Bi$_6$Se$_2$STe$_6$, ultrathin sheet
functional: DFT-PBE
IP: 4.7 eV

rhombohedral AgGaNBr (space group R3m), (11-20) slab, 10.0 Å thin film
functional: DFT-PBE
IP: 6.2 eV

BiSbSeTe2 (space group R3m), sheet, 1 layer
functional: r²SCAN+D3(BJ)
remark: doubtful
IP: 5.3 eV

trigonal Li$_3$Al$_2$GaO$_6$ (space group P31m), (10-10) slab, 13.9 Å thin film
functional: DFT-PBE
IP: 5.9 eV